We ran r2SCAN + SOC on free holes in triclinic LaNbO3(TeO3) (P-1) (remark: The holes are so heavy that they may hop rather than move in bands, which the calculation assumes) and found that its S at carrier concentration 1e+18 cm⁻³ and T = 900 K is 761 μV/K, its S at carrier concentration 1e+19 cm⁻³ and T = 900 K is 563 μV/K, its S at carrier concentration 1e+20 cm⁻³ and T = 900 K is 364 μV/K and its S at carrier concentration 1e+21 cm⁻³ and T = 900 K is 167 μV/K.

We ran r2SCAN + SOC on rhombohedral Nb2O3 (R-3) (remark: The undoped crystal's own electrons and holes change the coefficient by 10 μV/K or more up to 10¹⁸ per cm³ at 300 K, up to 10²⁰ at 600 K and up to 10²⁰ at 900 K, and the second set's often at heavier doping and lower temperature too. Those values hang on the gap, and on giving electrons and holes the same relaxation time. r2SCAN usually makes a gap too narrow. HSE06 gives these bands a gap of 0.49 eV) and found that its intrinsic conductivity normalised by the relaxation time τ at 300 K is 0.055 ×10¹⁸ per Ω m s, its intrinsic conductivity normalised by the relaxation time τ at 600 K is 1.2 ×10¹⁸ per Ω m s and its intrinsic conductivity normalised by the relaxation time τ at 900 K is 3.3 ×10¹⁸ per Ω m s.

We ran r²SCAN on rhombohedral Sr6CaHf(BO3)6 (R-3) and found that its optical permittivity ε_opt is 3.04, its ε_ion is 8.62, its optical index n is 1.74, its Δn is 0.022, its normal-incidence reflectance below the band gap is 0.073 and its high-frequency polarizability α_∞ is 39.2 Å³ per formula unit.

When free holes in monoclinic MgMo2O7 (P21/c) is calculated with r2SCAN + SOC (remark: The holes are so heavy that they may hop rather than move in bands, which the calculation assumes), the S at carrier concentration 1e+18 cm⁻³ and T = 300 K is 780 μV/K, the S at carrier concentration 1e+19 cm⁻³ and T = 300 K is 582 μV/K, the S at carrier concentration 1e+20 cm⁻³ and T = 300 K is 383 μV/K and the S at carrier concentration 1e+21 cm⁻³ and T = 300 K is 183 μV/K.